First-principles data

the reaction Mo(CH2CHCH2)(CH2CHCH)* → Mo(CH2CHCH2)* + CH2CHCH* on Mo(110) was studied in harmonic transition-state theory on RPBE//rev-vdW-DF2 (remark: the barrier may be too low, as DFT didn't follow the whole path), where its log10 of the rate constant of the forward reaction in s⁻¹ at 200 °C equals 2.5, its log10 of the rate constant of the forward reaction in s⁻¹ at 300 °C equals 4.3, its log10 of the rate constant of the forward reaction in s⁻¹ at 400 °C equals 5.6 and its log10 k_b (s⁻¹ per site, unit coverages) at 300 °C equals 5.3.
the reaction NH* → H* + N* on Ru(0001) precovered with 5.9 NH per nm² (1.02 nm² cell) was studied in harmonic transition-state theory on RPBE//rev-vdW-DF2, where its log10 of the rate constant of the forward reaction in s⁻¹ at 200 °C equals 0.6, its log10 of the rate constant of the forward reaction in s⁻¹ at 300 °C equals 2.8, its log10 of the rate constant of the forward reaction in s⁻¹ at 400 °C equals 4.4 and its log10 k_b (s⁻¹ per site, unit coverages) at 300 °C equals 0.9.
Within harmonic transition-state theory on rev-vdW-DF2, the reaction Ti(CH3CH(CH3)O)4* → Ti(CH3CH(CH3)O)3(CH3C(CH3)O)* + H* on Si-terminated C54-TiSi2(111) (remark: this method missed its lab check on barriers; DFT didn't follow the whole path) is found to have a log10 of the rate constant of the forward reaction in s⁻¹ at 200 °C of 3.1, a log10 of the rate constant of the forward reaction in s⁻¹ at 300 °C of 4.7, a log10 of the rate constant of the forward reaction in s⁻¹ at 400 °C of 5.9, a log10 k_b (s⁻¹ per site, unit coverages) at 300 °C of 9.4 and a log10 of the reactive uptake coefficient per gas-surface collision at T = 300 °C of -1.1.
C6* (ring) → C6* (chain) on Rh(111) (chain-C6: a chain of bare carbon atoms, ring-C6: a ring of bare carbon atoms) was studied in harmonic transition-state theory on optB88-vdW//rev-vdW-DF2 (remark: the same calculation in rev-vdW-DF2 missed its lab check on barriers), where its log10 of the rate constant of the forward reaction in s⁻¹ at 200 °C equals 2.0, its log10 of the rate constant of the forward reaction in s⁻¹ at 300 °C equals 4.1, its log10 of the rate constant of the forward reaction in s⁻¹ at 400 °C equals 5.6 and its log10 of the reverse rate constant in s⁻¹ at 300 °C equals -1.9.